Compound  System  Functional  Remark  Hf 4f7/2 binding energy shift relative to Hf bonded to 4 N in gas-phase Hf(NEtMe)4 [eV]
hydroxylated monoclinic HfO₂(1̄11) surface (2.3 terminal OH/nm², 2.3 bridging OH/nm²)  Hf atom (in C3H9HfNO; bonded to N and O, and to 3 O of the surface) of the adsorbed product of the step (O)2Hf(NEtMe)2* + H2O → (O)2Hf(NEtMe)(OH)* + HNEtMe (earlier: Hf(NEtMe)4 binds at O-H and loses NEtMe as HNEtMe, then the grafted group loses NEtMe as HNEtMe to another O-H), coverage 0.76 per nm²  HSE06 ΔSCF on r2SCAN+rVV10 geometries  not checked against measurements; the product may have lower forms; less sure for a transition metal in a compound  0.67